{"formula": "Ba2RuNbO6", "sg": "Fm-3m", "xc": "HSE06", "magnitude of the largest Ru magnetic moment within atomic spheres [μB]": 0.64}